Simulation summary

crystal; symmetry; case; method; remark; result; experimental value
titanium tungsten oxide TiWO4; Cmmm; +2.4% biaxial strain in the (001) plane, other dimensions held; revPBE; -; mean density of states in a window of roughly ±0.2 eV centred on E_F 0.658 states/eV per atom; -
PtNi3Ge2Si2; Pm; +1% biaxial strain in the (100) plane; DFT-PBE; -; "mean density of states in a window of roughly ±0.2 eV centred on E_F 0.346 states/eV per atom; strain energy 1.709 meV atom⁻¹; ⟨σ_∥⟩ (tension positive) 2.067 GPa"; -
B2 ruthenium monoaluminide; Pm-3m; at 5 GPa; RPBE; -; "mean density of states in a window of roughly ±0.2 eV centred on E_F 0.798 states/eV per atom; mean magnitude of the group velocity on the Fermi surface 5.516 10⁵ m/s"; -
intermetallic TiCd; P4/nmm; -; DFT-PBE; -; "mean density of states in a window of roughly ±0.2 eV centred on E_F 0.602 states/eV per atom; mean magnitude of the group velocity on the Fermi surface 3.651 10⁵ m/s"; -
AuCu3-type Pd3Mg; -; -; DFT-PBEsol; -; "mean density of states in a window of roughly ±0.2 eV centred on E_F 0.994 states/eV per atom; Voigt–Reuss–Hill shear modulus 48.11 GPa; Young's modulus (Voigt–Reuss–Hill average) 130.6 GPa; elastic constant C11 184.7 GPa; elastic constant C12 135.9 GPa; elastic constant C44 75.62 GPa"; -
intermetallic Ni2GaBi; Pmn2_1; +0.75% uniaxial strain along [001]; PW91; -; mean density of states in a window of roughly ±0.2 eV centred on E_F 0.614 states/eV per atom; -
lithium copper indium sulfide LiCuInS3; Imm2; -; DFT-PBEsol; -; mean density of states in a window of roughly ±0.2 eV centred on E_F 0.387 states/eV per atom; -
NbMoPt2; Pm; -2% biaxial strain in the (001) plane; LAK; -; mean density of states in a window of roughly ±0.2 eV centred on E_F 0.725 states/eV per atom; -
lanthanum cobalt manganese oxide; Fm-3m; -; DFT-PBE; doubtful; "mean density of states in a window of roughly ±0.2 eV centred on E_F 0.185 states/eV per atom; spin polarisation in the vicinity of the Fermi level 20.26 %"; -
gold; -; -; DFT (r2SCAN); -; "mean density of states in a window of roughly ±0.2 eV centred on E_F 0.272 states/eV per atom; mean magnitude of the group velocity on the Fermi surface 14.21 10⁵ m/s"; -
intermetallic Ti3Sn; Pm-3m; +1.5% uniaxial strain along [001]; DFT-PBEsol; -; "mean density of states in a window of roughly ±0.2 eV centred on E_F 1.364 states/eV per atom; mean magnitude of the group velocity on the Fermi surface 1.925 10⁵ m/s; strain energy 0.229 meV atom⁻¹; uniaxial tensile stress (negative in compression) 0.343 GPa"; -
titanium niobium germanide TiNbGe2; Cmmm; at 5 GPa; DFT-PBEsol; -; "mean density of states in a window of roughly ±0.2 eV centred on E_F 0.521 states/eV per atom; mean magnitude of the group velocity on the Fermi surface 4.235 10⁵ m/s"; -
Cu; Fm-3m; at 4 GPa; DFT-PBEsol; -; "mean density of states in a window of roughly ±0.2 eV centred on E_F 0.292 states/eV per atom; mean magnitude of the group velocity on the Fermi surface 11.05 10⁵ m/s; melting point 1575 K"; Cu (ccp, Fm-3m) at ambient pressure: melting point = 1083 °C
rock-salt zinc(II) sulfide; -; -; TPSS; -; mean density of states in a window of roughly ±0.2 eV centred on E_F 0.048 states/eV per atom; -
AlB3Sb4; Imm2; -; vdW-DF-cx; -; mean density of states in a window of roughly ±0.2 eV centred on E_F 0.261 states/eV per atom; -
indium aluminum carbide InAl3C3; P-6m2; -1.5% uniaxial strain along [1-100]; DFT-PBEsol; -; "mean density of states in a window of roughly ±0.2 eV centred on E_F 0.277 states/eV per atom; strain energy 1.301 meV atom⁻¹; uniaxial tensile stress (negative in compression) -1.878 GPa"; -
hafnium niobium nitride Hf2NbN3; Immm; -; WC; -; mean density of states in a window of roughly ±0.2 eV centred on E_F 0.315 states/eV per atom; -
chromium tin phosphide Cr3SnP; P-42_1m; -; DFT-PBEsol; doubtful; "mean density of states in a window of roughly ±0.2 eV centred on E_F 0.633 states/eV per atom; spin polarisation in the vicinity of the Fermi level 35.69 %; highest spin magnetic moment among all atomic sites 2.107 μB"; -
half-Heusler MgNiBi; F-43m; at 3 GPa; DFT (r2SCAN); -; "mean density of states in a window of roughly ±0.2 eV centred on E_F 0.454 states/eV per atom; mean magnitude of the group velocity on the Fermi surface 7.184 10⁵ m/s"; -
Ta2W2Mo; Fmm2; -; rev-vdW-DF2; -; mean density of states in a window of roughly ±0.2 eV centred on E_F 0.561 states/eV per atom; -
magnesium silver zinc germanide MgAgZnGe; F-43m; -; DFT-PBEsol; -; "mean density of states in a window of roughly ±0.2 eV centred on E_F 0.457 states/eV per atom; mean magnitude of the group velocity on the Fermi surface 9.784 10⁵ m/s"; -
ruthenium cobalt titanium silicide RuCo2TiSi4; R-3m; on the lattice of RuCo2NiSi4; DFT-PBE; -; mean density of states in a window of roughly ±0.2 eV centred on E_F 0.659 states/eV per atom; -
intermetallic AuCuNiSn; Pmn2_1; +1% uniaxial strain along [001]; DFT (LDA); -; mean density of states in a window of roughly ±0.2 eV centred on E_F 0.463 states/eV per atom; -
AgCuPdAl; F-43m; -; DFT (LDA); -; "mean density of states in a window of roughly ±0.2 eV centred on E_F 0.323 states/eV per atom; mean magnitude of the group velocity on the Fermi surface 10.83 10⁵ m/s"; -